Simulation summary

At the r2SCAN+rVV10 level, tetragonal BeZnTe<sub>2</sub> (P-4m2, No. 115) shows a ρ of 5.41 g cm⁻³, a decomposition energy (negative if stable) of 18 meV/atom and a crystal binding energy relative to isolated atoms of 3.11 eV per atom.
At the r2SCAN+U level, triclinic VNiSi<sub>2</sub>O<sub>7</sub> (P1, No. 1) shows a ρ of 3.98 g cm⁻³.
At the r²SCAN level, orthorhombic Ga<sub>6</sub>GeAs<sub>4</sub>Se<sub>5</sub> (Imm2, No. 44) shows a ρ of 5.14 g cm⁻³, a decomposition energy (negative if stable) of 22 meV/atom and a crystal binding energy relative to isolated atoms of 3.32 eV per atom.
According to r²SCAN, orthorhombic Ti<sub>2</sub>BO (Cmcm, No. 63) has a ρ of 5.09 g cm⁻³, a decomposition energy (negative if stable) of 32 meV/atom, a crystal binding energy relative to isolated atoms of 6.43 eV per atom and a density of states at the Fermi energy of 0.39 per eV per atom.
At the r²SCAN level, Ti2GaO (P63/mmc) shows a ρ of 5.92 g cm⁻³, a decomposition energy (negative if stable) of 106 meV/atom, a crystal binding energy relative to isolated atoms of 5.35 eV per atom and a density of states at the Fermi energy of 0.61 per eV per atom.
According to r²SCAN, cubic AlCdLi<sub>2</sub> (F-43m, No. 216) has a ρ of 3.76 g cm⁻³, a decomposition energy (negative if stable) of 9 meV/atom, a crystal binding energy relative to isolated atoms of 2.19 eV per atom and a density of states at the Fermi energy of 0.24 per eV per atom.
At the r²SCAN level, triclinic BaS<sub>9</sub> (P1, No. 1) shows a ρ of 2.37 g cm⁻³, a decomposition energy (negative if stable) of 40 meV/atom and a crystal binding energy relative to isolated atoms of 3.34 eV per atom.
According to r²SCAN, orthorhombic VTaO<sub>5</sub> (Pnma, No. 62) has a ρ of 4.50 g cm⁻³, a decomposition energy (negative if stable) of -44 meV/atom and a crystal binding energy relative to isolated atoms of 6.64 eV per atom.
At the r²SCAN level, SrCa(O2)2 (C2/m) shows a ρ of 4.09 g cm⁻³, a decomposition energy (negative if stable) of 48 meV/atom and a crystal binding energy relative to isolated atoms of 4.60 eV per atom.
According to r²SCAN, Cu2CdSiSe4 (I-42m) has a ρ of 5.41 g cm⁻³, a decomposition energy (negative if stable) of -3 meV/atom and a crystal binding energy relative to isolated atoms of 3.43 eV per atom.
According to r²SCAN, AuGaSi2Sb4 (I-4) has a ρ of 5.95 g cm⁻³, a crystal binding energy relative to isolated atoms of 3.19 eV per atom and a density of states at the Fermi energy of 0.014 per eV per atom.
According to r²SCAN, Si2B3O6N (R32) has a ρ of 2.46 g cm⁻³, a decomposition energy (negative if stable) of 171 meV/atom and a crystal binding energy relative to isolated atoms of 6.43 eV per atom.
At the r²SCAN level, InGaSe5 (Cc) shows a ρ of 4.88 g cm⁻³, a decomposition energy (negative if stable) of 37 meV/atom and a crystal binding energy relative to isolated atoms of 3.02 eV per atom.
At the r²SCAN level, tetragonal InAu<sub>2</sub>Tm<sub>2</sub> (P4/mbm, No. 127) shows a ρ of 12.58 g cm⁻³, a decomposition energy (negative if stable) of -24 meV/atom and a density of states at the Fermi energy of 0.48 per eV per atom.
At the r²SCAN level, Sr4HgAl6O14 (P42/mnm) shows a ρ of 3.66 g cm⁻³, a decomposition energy (negative if stable) of 25 meV/atom and a crystal binding energy relative to isolated atoms of 5.82 eV per atom.
According to r2SCAN+rVV10, ClF3 (Pnma) has a ρ of 2.78 g cm⁻³, a decomposition energy (negative if stable) of -63 meV/atom and a crystal binding energy relative to isolated atoms of 1.73 eV per atom. In experiments on it, the density is 2.53 g/cm³ (solid, 153 K).
At the r²SCAN level, Zr6Ta2O17 (Ima2) shows a ρ of 7.20 g cm⁻³, a decomposition energy (negative if stable) of 10 meV/atom and a crystal binding energy relative to isolated atoms of 7.48 eV per atom.
At the r²SCAN level, orthorhombic lanthanum aluminum oxide (LaAlO<sub>3</sub>) (Imma, No. 74) shows a ρ of 6.51 g cm⁻³, a decomposition energy (negative if stable) of -69 meV/atom and a crystal binding energy relative to isolated atoms of 6.83 eV per atom. As measured, LaAlO3 (pseudocubic perovskite, R-3c) has a density of 6.51 g/cm³ (single crystal, 298 K).
At the r²SCAN level, Hf3Ti2TaN6 (R3m) shows a ρ of 11.53 g cm⁻³, a decomposition energy (negative if stable) of 55 meV/atom, a crystal binding energy relative to isolated atoms of 7.21 eV per atom and a density of states at the Fermi energy of 0.28 per eV per atom.
At the r2SCAN+rVV10 level, tetragonal zinc germanium arsenide (ZnGeAs<sub>2</sub>) (P-4m2, No. 115) shows a ρ of 5.37 g cm⁻³, a decomposition energy (negative if stable) of 27 meV/atom and a crystal binding energy relative to isolated atoms of 3.16 eV per atom. Experiment gives ZnGeAs2 (I-42d) a density of 5.26 g/cm³ (298 K, pycnometry).
According to r²SCAN, orthorhombic GeSi<sub>2</sub>O<sub>6</sub> (P2<sub>1</sub>2<sub>1</sub>2<sub>1</sub>, No. 19) has a ρ of 2.73 g cm⁻³, a decomposition energy (negative if stable) of 47 meV/atom and a crystal binding energy relative to isolated atoms of 5.94 eV per atom.
According to r²SCAN, ScW2N4 (Pnnm) has a ρ of 9.80 g cm⁻³, a decomposition energy (negative if stable) of -22 meV/atom, a crystal binding energy relative to isolated atoms of 6.63 eV per atom and a density of states at the Fermi energy of 0.32 per eV per atom.
At the r²SCAN level, monoclinic indium vanadate (C2/m, No. 12) shows a ρ of 4.60 g cm⁻³, a decomposition energy (negative if stable) of 24 meV/atom and a crystal binding energy relative to isolated atoms of 5.33 eV per atom. In the lab, InVO4 (phase not stated) shows a density of 4.61 g/cm³ (crystalline phase).
According to r²SCAN, ScAl2B6 (P6/mmm) has a ρ of 3.39 g cm⁻³, a decomposition energy (negative if stable) of 35 meV/atom, a crystal binding energy relative to isolated atoms of 5.72 eV per atom and a density of states at the Fermi energy of 0.16 per eV per atom.